Calculated properties

Calculations on La2AgHg3 [P6/mmm] with r²SCAN yield a total magnetic moment per atom of 0.0 μB per atom. With r2SCAN+rVV10, we obtain for rhombohedral BiF₃ [R3̄c] a total magnetic moment per atom of 0.0 μB per atom. With r²SCAN, we obtain for NiPt6Be [Fm-3m] a total magnetic moment per atom of 0.2 μB per atom. With r²SCAN, we obtain for KCaBi [P4/nmm] a total magnetic moment per atom of 0.0 μB per atom. With r²SCAN, we obtain for trigonal MoNbTi [P3̄m1] a total magnetic moment per atom of 0.2 μB per atom. With r2SCAN+rVV10, we obtain for α-BeCl2 [Ibam] a total magnetic moment per atom of 0.0 μB per atom. Calculations on orthorhombic VFe₃O₆ [Pna2₁] with r²SCAN yield a total magnetic moment per atom of 0.0 μB per atom. Calculations on 3R-CoAgO₂ with r2SCAN+rVV10 yield a total magnetic moment per atom of 0.0 μB per atom. With r2SCAN+D4, we obtain for orthorhombic ZrGeTe₃ [Pnma] a total magnetic moment per atom of 0.0 μB per atom. Calculations on rhombohedral KIO₃ with GGA-PBE yield a total magnetic moment per atom of 0.0 μB per atom. With r²SCAN, we obtain for trigonal Cd₄Mg₂Na₃P₅ [P3m1] a total magnetic moment per atom of 0.0 μB per atom. With r2SCAN+U, we obtain for tetragonal MnNaRb₂Br₆ [I4/m] a total magnetic moment per atom of 0.4 μB per atom. Experiment gives Fe3P (I-4) a saturation moment per atom of 1.38 μB. Calculations on schreibersite (Fe₃P) with r²SCAN yield a total magnetic moment per atom of 1.7 μB per atom. Calculations on tetragonal CrNaAs [P4/nmm] with r²SCAN yield a total magnetic moment per atom of 0.0 μB per atom. With HSE, we obtain for orthorhombic BiAgOS [Pmn2₁] a total magnetic moment per atom of 0.0 μB per atom. Calculations on orthorhombic TaCsB₂O₆ [Amm2] with r²SCAN yield a total magnetic moment per atom of 0.0 μB per atom. Calculations on tetragonal Mn₂Fr₉O₂F₉ [I4/mmm] with r2SCAN+U yield a total magnetic moment per atom of 0.0 μB per atom. With GGA-PBE, we obtain for orthorhombic CsI [Cmcm] a total magnetic moment per atom of 0.0 μB per atom. Calculations on trigonal MgB₂C₂ [P3̄m1] with r2SCANh yield a total magnetic moment per atom of 0.0 μB per atom. With r²SCAN, we obtain for Ba2LaBiO6 [I4/m] a total magnetic moment per atom of 0.0 μB per atom. Calculations on CoSBr [F-43m] with r2SCAN+rVV10 yield a total magnetic moment per atom of 0.0 μB per atom. With GGA-PBEsol, we obtain for NbV2Al [Fm-3m] a total magnetic moment per atom of 0.0 μB per atom. With r²SCAN, we obtain for cubic Tl₃Ce [Pm3̄m] a total magnetic moment per atom of 0.3 μB per atom. Calculations on ZrBe2P2 [P63/mmc] with r²SCAN yield a total magnetic moment per atom of 0.0 μB per atom. With r2SCANh, we obtain for β-LuBO₃ a total magnetic moment per atom of 0.0 μB per atom. With GGA-PBE, we obtain for LiHSe [P63/m] a total magnetic moment per atom of 0.0 μB per atom. With r²SCAN, we obtain for rhombohedral Al₃V₃NbHf₂ [R3̄m] a total magnetic moment per atom of 0.0 μB per atom. Calculations on β-HfNBr [R-3m] with HSEsol yield a total magnetic moment per atom of 0.0 μB per atom. With r²SCAN, we obtain for tetragonal TaEuO₂N [P4/mbm] (remark: the magnetic order is undecided) a total magnetic moment per atom of 0.0 μB per atom. With r²SCAN, we obtain for Li5GeAs3 [Imm2] a total magnetic moment per atom of 0.0 μB per atom. With r2SCAN+D4, we obtain for monoclinic As₂Se₃ [C2/m] a total magnetic moment per atom of 0.0 μB per atom. With r²SCAN, we obtain for cubic GaCuNi₂ [Fm3̄m] a total magnetic moment per atom of 0.0 μB per atom.